First-principles data

formula, space group, theory, calculated E_gap [eV]
GaSn2CuO4, "C2/m, No. 12", HSE12s, 1.8